First-principles data

With r²SCAN+D3(BJ)-ATM, we obtain for MgZrRu4 (F-43m) ((001)-plane biaxial strain: +1%) an average volume per atom of 16 A^3/atom.
Calculations on TiSnPtSe6 (P312) with r²SCAN+rVV10 yield a wavenumber of the lowest-lying optical phonon at the Brillouin zone centre (negative if imaginary) of -86.80 cm^-1.
With PBEsol, we obtain for YZn2AlSi (Imm2) an electronic DOS in a window of about ±0.2 eV centered on the Fermi energy of 0.334 states/eV per atom, a Hill-averaged shear modulus GH of 45.85 GPa, a VRH Young's modulus of 118.3 GPa, a direction-averaged Drude plasma frequency of 3.436 eV, a directionally averaged resistivity–mean free path product of 22.31 10⁻¹⁶ Ω m² and a Poisson's ratio (Hill) of 0.291.
With RPA@r²SCAN, we obtain for wurtzite boron phosphide (P63mc) an energy relative to zinc blende of 15.14 meV atom⁻¹.
With PBEsol, we obtain for TiAlH6 (R-3) an electronic DOS in a window of about ±0.2 eV centered on the Fermi energy of 0.298 states/eV per atom.
Calculations on CdHgZn2O4 (R3m) with r2SCAN yield a heat of formation of -1.1 eV/atom.
With PET-MAD-S 1.6 (machine-learned potential), we obtain for MgCd2Be2Te5 (I-4m2) an average volume per atom of 29 A^3/atom.
Calculations on Na2CdSiSe4 (I-4) with PET-OMat-S+D3(BJ) (machine-learned potential) (remark: doubtful: it relaxed to a cell whose proportions differ from the given one's by over 8%) yield a second-order elastic constant C11 of 61.58 GPa, a second-order elastic constant C12 of 21.73 GPa, a second-order elastic constant C13 of 25.75 GPa, a second-order elastic constant C33 of 20.56 GPa and a second-order elastic constant C44 of 14.69 GPa.